Computed values

KHI2 (space group C2/c) by HSE06 hybrid DFT => calculated smallest direct gap 4.996 eV
BaSrCa2Si2 (space group Pmn21) by TPSS => mean electron mass 0.21 electron masses
SrIn2Ag3 (space group P6/mmm) by TM => density of states within about 0.2 eV of the Fermi level 0.452 states/eV per atom
TiSi3C4 (space group P-4m2) by GFN1-xTB (tight binding) => bulk modulus 185 GPa